- Cu3Nb2O8 (P-1), W substituting for Nb, 1 in 4: HSE06 (remark: not the ground state) calculated E_LUMO − E_HOMO 0.000 eV, total magnetic moment per cell 5 Bohr magnetons, largest on-site spin moment 0.747 Bohr magnetons
- Cd5SeTe4 (I-4m2), Bi substituting for Te (site 2 of 2), 1 in 12: HSE06 calculated E_LUMO − E_HOMO 0.000 eV
- PtSe₈Sn₂Ti (P3m1), neutral tin vacancy defect (site 2 of 2), 36-atom cell: BEEF-vdW (remark: doubtful: the moment doesn't fit the electron count, so bands are partly filled on this k-mesh) calculated E_LUMO − E_HOMO 0.000 eV
- In4GaAsSb4 (Imm2), neutral Sb vacancy (site 2 of 4), 30-atom cell: LDA calculated E_LUMO − E_HOMO 0.000 eV
- ordered Cd₀.₁₂₅Hg₀.₇₅Zn₀.₁₂₅Se (P-42m), neutral selenium antisite on the mercury site (site 3 of 3), 32-atom cell: PBEsol calculated E_LUMO − E_HOMO 0.000 eV
- BiS₂Sb₅Te₇ (P1), germanium on the antimony site (site 2 of 5), 1 in 10: rev-vdW-DF2 calculated E_LUMO − E_HOMO 0.000 eV
- CaAsP2 (P-1), neutral Ca vacancy, 32-atom cell: PBEsol calculated E_LUMO − E_HOMO 0.000 eV
- ordered HfS₀.₇₅SeTe₀.₂₅ (Pm), neutral sulfur vacancy defect (site 2 of 3), 24-atom cell: HSE06+D3(BJ) (remark: doubtful: the moment doesn't fit the electron count, so bands are partly filled on this k-mesh) calculated E_LUMO − E_HOMO 0.000 eV, total magnetic moment per cell 1.005 Bohr magnetons, largest on-site spin moment 0.178 Bohr magnetons
- Ba₂MnO₆Po (Fm-3m), neutral manganese antisite on the polonium site, 40-atom cell: TM (remark: not the ground state) calculated E_LUMO − E_HOMO 0.000 eV
- AgI (P6₃mc), neutral iodine vacancy defect (site 1 of 2), 32-atom cell: DSH calculated E_LUMO − E_HOMO 0.000 eV
- ordered GeSe₀.₅Te₀.₅ (R3m), neutral tellurium vacancy defect, 28-atom cell: GW (G₀W₀@HSE06) calculated E_LUMO − E_HOMO 0.171 eV
- NiHgF6 (R-3), Ir substituting for Ni, 1 in 4: HSE06 calculated E_LUMO − E_HOMO 0.952 eV, total magnetic moment per cell 1 Bohr magnetons, largest on-site spin moment 0.790 Bohr magnetons